{"compound": "HfTiInC", "space_group": "P-3m1", "method": "DFT-r2SCAN", "Drude plasma frequency [eV]": 3.82, "root mean square (RMS) electron velocity on the Fermi surface [×10⁵ m/s]": 5.87, "bulk resistivity × electron mean free path [×10⁻¹⁶ Ω m²]": 20.6, "ħω_p,min [eV]": 1.73, "maximum Drude plasma frequency [eV]": 4.51, "product of resistivity and electron mean free path along the most favourable axis [×10⁻¹⁶ Ω m²]": 15.0}
{"compound": "monoclinic CrNbSe₄S", "space_group": "P2₁/m", "method": "r2SCAN+rVV10", "Drude plasma frequency [eV]": 1.52, "root mean square (RMS) electron velocity on the Fermi surface [×10⁵ m/s]": 2.60, "bulk resistivity × electron mean free path [×10⁻¹⁶ Ω m²]": 61.0, "ħω_p,min [eV]": 0.60, "maximum Drude plasma frequency [eV]": 2.31, "product of resistivity and electron mean free path along the most favourable axis [×10⁻¹⁶ Ω m²]": 28.2}
{"compound": "monoclinic LaRh₂As₂", "space_group": "C2/m", "method": "DFT-r2SCAN", "Drude plasma frequency [eV]": 3.81, "root mean square (RMS) electron velocity on the Fermi surface [×10⁵ m/s]": 5.03, "bulk resistivity × electron mean free path [×10⁻¹⁶ Ω m²]": 17.9, "ħω_p,min [eV]": 3.40, "maximum Drude plasma frequency [eV]": 4.43, "product of resistivity and electron mean free path along the most favourable axis [×10⁻¹⁶ Ω m²]": 13.8}
{"compound": "hexagonal Tc₃Pt", "space_group": "P6₃/mmc", "method": "DFT-r2SCAN", "Drude plasma frequency [eV]": 5.42, "root mean square (RMS) electron velocity on the Fermi surface [×10⁵ m/s]": 6.99, "bulk resistivity × electron mean free path [×10⁻¹⁶ Ω m²]": 12.3, "ħω_p,min [eV]": 4.99, "maximum Drude plasma frequency [eV]": 6.19, "product of resistivity and electron mean free path along the most favourable axis [×10⁻¹⁶ Ω m²]": 9.25}
{"compound": "Tb2CdGe2", "space_group": "P4/mbm", "method": "DFT-r2SCAN", "Drude plasma frequency [eV]": 2.89, "root mean square (RMS) electron velocity on the Fermi surface [×10⁵ m/s]": 4.95, "bulk resistivity × electron mean free path [×10⁻¹⁶ Ω m²]": 30.7, "ħω_p,min [eV]": 2.60, "maximum Drude plasma frequency [eV]": 3.41, "product of resistivity and electron mean free path along the most favourable axis [×10⁻¹⁶ Ω m²]": 20.6}
{"compound": "rhombohedral Pd₃AuAs₈", "space_group": "R3̄", "method": "DFT-r2SCAN", "Drude plasma frequency [eV]": 3.25, "root mean square (RMS) electron velocity on the Fermi surface [×10⁵ m/s]": 4.75, "bulk resistivity × electron mean free path [×10⁻¹⁶ Ω m²]": 24.4, "ħω_p,min [eV]": 3.16, "maximum Drude plasma frequency [eV]": 3.44, "product of resistivity and electron mean free path along the most favourable axis [×10⁻¹⁶ Ω m²]": 21.7}
{"compound": "ZrTiInAl", "space_group": "P4mm", "method": "DFT-r2SCAN", "Drude plasma frequency [eV]": 3.71, "root mean square (RMS) electron velocity on the Fermi surface [×10⁵ m/s]": 3.63, "bulk resistivity × electron mean free path [×10⁻¹⁶ Ω m²]": 14.7, "ħω_p,min [eV]": 2.31, "maximum Drude plasma frequency [eV]": 4.24, "product of resistivity and electron mean free path along the most favourable axis [×10⁻¹⁶ Ω m²]": 11.2}
{"compound": "orthorhombic CoNiP", "space_group": "Pnma", "method": "DFT-r2SCAN", "Drude plasma frequency [eV]": 2.30, "root mean square (RMS) electron velocity on the Fermi surface [×10⁵ m/s]": 2.62, "bulk resistivity × electron mean free path [×10⁻¹⁶ Ω m²]": 26.5, "ħω_p,min [eV]": 2.26, "maximum Drude plasma frequency [eV]": 2.37, "product of resistivity and electron mean free path along the most favourable axis [×10⁻¹⁶ Ω m²]": 24.5}
{"compound": "monoclinic CrAl₃", "space_group": "C2/m", "method": "DFT-r2SCAN", "Drude plasma frequency [eV]": 2.59, "root mean square (RMS) electron velocity on the Fermi surface [×10⁵ m/s]": 3.20, "bulk resistivity × electron mean free path [×10⁻¹⁶ Ω m²]": 25.7, "ħω_p,min [eV]": 1.79, "maximum Drude plasma frequency [eV]": 3.48, "product of resistivity and electron mean free path along the most favourable axis [×10⁻¹⁶ Ω m²]": 15.3}
{"compound": "LaNiO3", "space_group": "I4/mcm", "method": "r2SCAN+U", "Drude plasma frequency [eV]": 2.95, "root mean square (RMS) electron velocity on the Fermi surface [×10⁵ m/s]": 5.70, "bulk resistivity × electron mean free path [×10⁻¹⁶ Ω m²]": 33.7, "ħω_p,min [eV]": 2.83, "maximum Drude plasma frequency [eV]": 3.18, "product of resistivity and electron mean free path along the most favourable axis [×10⁻¹⁶ Ω m²]": 28.9}
{"compound": "PdPt2In4", "space_group": "R-3m", "method": "DFT-r2SCAN", "Drude plasma frequency [eV]": 6.04, "root mean square (RMS) electron velocity on the Fermi surface [×10⁵ m/s]": 8.22, "bulk resistivity × electron mean free path [×10⁻¹⁶ Ω m²]": 11.7, "ħω_p,min [eV]": 5.28, "maximum Drude plasma frequency [eV]": 6.39, "product of resistivity and electron mean free path along the most favourable axis [×10⁻¹⁶ Ω m²]": 11.0}
{"compound": "monoclinic ScZrMnSi₂", "space_group": "C2/m", "method": "DFT-r2SCAN", "Drude plasma frequency [eV]": 1.58, "root mean square (RMS) electron velocity on the Fermi surface [×10⁵ m/s]": 1.99, "bulk resistivity × electron mean free path [×10⁻¹⁶ Ω m²]": 42.0, "ħω_p,min [eV]": 1.33, "maximum Drude plasma frequency [eV]": 1.93, "product of resistivity and electron mean free path along the most favourable axis [×10⁻¹⁶ Ω m²]": 28.1}
{"compound": "V3FeRu2", "space_group": "Cmmm", "method": "DFT-r2SCAN", "Drude plasma frequency [eV]": 3.14, "root mean square (RMS) electron velocity on the Fermi surface [×10⁵ m/s]": 2.53, "bulk resistivity × electron mean free path [×10⁻¹⁶ Ω m²]": 14.1, "ħω_p,min [eV]": 2.95, "maximum Drude plasma frequency [eV]": 3.32, "product of resistivity and electron mean free path along the most favourable axis [×10⁻¹⁶ Ω m²]": 11.9}
{"compound": "monoclinic MgZr₃Ti", "space_group": "C2/m", "method": "DFT-r2SCAN", "Drude plasma frequency [eV]": 2.30, "root mean square (RMS) electron velocity on the Fermi surface [×10⁵ m/s]": 2.32, "bulk resistivity × electron mean free path [×10⁻¹⁶ Ω m²]": 23.4, "ħω_p,min [eV]": 1.74, "maximum Drude plasma frequency [eV]": 2.78, "product of resistivity and electron mean free path along the most favourable axis [×10⁻¹⁶ Ω m²]": 16.5}
{"compound": "orthorhombic Cs₂AmNb₂O₇", "space_group": "Cmcm", "method": "DFT-r2SCAN", "Drude plasma frequency [eV]": 0.85, "root mean square (RMS) electron velocity on the Fermi surface [×10⁵ m/s]": 1.38, "bulk resistivity × electron mean free path [×10⁻¹⁶ Ω m²]": 113, "ħω_p,min [eV]": 0.03, "maximum Drude plasma frequency [eV]": 1.05, "product of resistivity and electron mean free path along the most favourable axis [×10⁻¹⁶ Ω m²]": 67.7}
{"compound": "Pd3Au2Sn8", "space_group": "Cmmm", "method": "DFT-r2SCAN", "Drude plasma frequency [eV]": 5.51, "root mean square (RMS) electron velocity on the Fermi surface [×10⁵ m/s]": 7.68, "bulk resistivity × electron mean free path [×10⁻¹⁶ Ω m²]": 13.3, "ħω_p,min [eV]": 5.41, "maximum Drude plasma frequency [eV]": 5.67, "product of resistivity and electron mean free path along the most favourable axis [×10⁻¹⁶ Ω m²]": 13.0}
{"compound": "YAl4", "space_group": "Imma", "method": "DFT-r2SCAN", "Drude plasma frequency [eV]": 4.06, "root mean square (RMS) electron velocity on the Fermi surface [×10⁵ m/s]": 6.71, "bulk resistivity × electron mean free path [×10⁻¹⁶ Ω m²]": 21.8, "ħω_p,min [eV]": 3.24, "maximum Drude plasma frequency [eV]": 5.18, "product of resistivity and electron mean free path along the most favourable axis [×10⁻¹⁶ Ω m²]": 14.6}
{"compound": "tetragonal La₂RhGa₄Sn₂", "space_group": "I4/mmm", "method": "DFT-r2SCAN", "Drude plasma frequency [eV]": 4.00, "root mean square (RMS) electron velocity on the Fermi surface [×10⁵ m/s]": 5.75, "bulk resistivity × electron mean free path [×10⁻¹⁶ Ω m²]": 18.5, "ħω_p,min [eV]": 3.77, "maximum Drude plasma frequency [eV]": 4.10, "product of resistivity and electron mean free path along the most favourable axis [×10⁻¹⁶ Ω m²]": 17.6}
{"compound": "Ti2V2Pd", "space_group": "I4/mmm", "method": "DFT-r2SCAN", "Drude plasma frequency [eV]": 4.10, "root mean square (RMS) electron velocity on the Fermi surface [×10⁵ m/s]": 3.27, "bulk resistivity × electron mean free path [×10⁻¹⁶ Ω m²]": 9.84, "ħω_p,min [eV]": 2.53, "maximum Drude plasma frequency [eV]": 4.70, "product of resistivity and electron mean free path along the most favourable axis [×10⁻¹⁶ Ω m²]": 7.63}
{"compound": "CaPtZn11", "space_group": "C2/m", "method": "DFT-r2SCAN", "Drude plasma frequency [eV]": 5.40, "root mean square (RMS) electron velocity on the Fermi surface [×10⁵ m/s]": 7.45, "bulk resistivity × electron mean free path [×10⁻¹⁶ Ω m²]": 13.5, "ħω_p,min [eV]": 4.71, "maximum Drude plasma frequency [eV]": 6.15, "product of resistivity and electron mean free path along the most favourable axis [×10⁻¹⁶ Ω m²]": 11.0}
{"compound": "tetragonal Ca₅Zn₂Sb", "space_group": "I4/mcm", "method": "DFT-r2SCAN", "Drude plasma frequency [eV]": 2.52, "root mean square (RMS) electron velocity on the Fermi surface [×10⁵ m/s]": 3.23, "bulk resistivity × electron mean free path [×10⁻¹⁶ Ω m²]": 28.5, "ħω_p,min [eV]": 1.72, "maximum Drude plasma frequency [eV]": 2.83, "product of resistivity and electron mean free path along the most favourable axis [×10⁻¹⁶ Ω m²]": 24.2}
{"compound": "tetragonal SrAg₈Ga₄", "space_group": "I4/mmm", "method": "DFT-r2SCAN", "Drude plasma frequency [eV]": 5.28, "root mean square (RMS) electron velocity on the Fermi surface [×10⁵ m/s]": 8.37, "bulk resistivity × electron mean free path [×10⁻¹⁶ Ω m²]": 16.0, "ħω_p,min [eV]": 4.75, "maximum Drude plasma frequency [eV]": 6.21, "product of resistivity and electron mean free path along the most favourable axis [×10⁻¹⁶ Ω m²]": 11.8}
{"compound": "cubic VNi₇", "space_group": "Fm3̄m", "method": "DFT-r2SCAN", "Drude plasma frequency [eV]": 3.44, "root mean square (RMS) electron velocity on the Fermi surface [×10⁵ m/s]": 2.38, "bulk resistivity × electron mean free path [×10⁻¹⁶ Ω m²]": 11.7, "current spin polarisation P [%]": -8}
{"compound": "monoclinic Ba₈Se₃S₄", "space_group": "C2/m", "method": "r2SCAN+rVV10", "Drude plasma frequency [eV]": 1.85, "root mean square (RMS) electron velocity on the Fermi surface [×10⁵ m/s]": 3.71, "bulk resistivity × electron mean free path [×10⁻¹⁶ Ω m²]": 55.5, "ħω_p,min [eV]": 1.84, "maximum Drude plasma frequency [eV]": 1.87, "product of resistivity and electron mean free path along the most favourable axis [×10⁻¹⁶ Ω m²]": 54.9}